{"compound": "diamond-cubic Ge", "space_group": "Fd-3m", "system": "pair made of a substitutional indium dopant and a substitutional nitrogen dopant, charge-state-specific ground-state geometry", "method": "DFT-HSE06", "lowest eigenvalue of the elastic dipole tensor in charge state -1, with the Fermi level at the VBM (positive for lattice expansion) [eV]": -6.7, "second-largest principal value of the elastic dipole tensor Pij at q = -1 with the Fermi level at the valence band edge (positive sign for expansion) [eV]": -4.9, "most positive principal value of the elastic dipole tensor for charge state -1, Fermi level pinned at the VBM (positive for an expansive defect) [eV]": -4.9}
{"compound": "theta-Al2O3", "system": "interstitial beryllium atom, most stable configuration on the diffusion path", "method": "DFT-PBEsol", "remark": "a rival form or path lies close; not checked against measurements", "lowest eigenvalue of the elastic dipole tensor in charge state +2, with the Fermi level at the VBM (positive for lattice expansion) [eV]": -0.4, "second-largest principal value of the elastic dipole tensor Pij at q = +2 with the Fermi level at the valence band edge (positive sign for expansion) [eV]": 5.7, "most positive principal value of the elastic dipole tensor for charge state +2, Fermi level pinned at the VBM (positive for an expansive defect) [eV]": 12.3}